Mo8Co (space group I4/mmm) by PBEsol -> spin polarisation of the electronic states near the Fermi level -1.42 %